Simulation summary

When Cu₂In₂SSe₃ (space group #5) is calculated with PET-MAD-S 1.6 (machine-learned potential), the energy of formation is -0.6 eV per atom.
We ran PBEsol on lithium metavanadate (LiVO₃) (space group #15) and found that its energy of formation is -2.4 eV per atom.
We ran LDA on the (010) surface plane of tantalum pentoxide (Ta₂O₅) (space group #65) (19.5 Å film) and found that its electron affinity is 5.1 eV. When Ta2O5 (phase not stated) is measured, the electron affinity is 3.3 eV.
When substitutional Si on the As site (Si_As) in Ga₂AlP₂As (space group #156) (1 in 4) is calculated with r²SCAN0, the theoretical gap between filled and empty levels is 0.000 eV.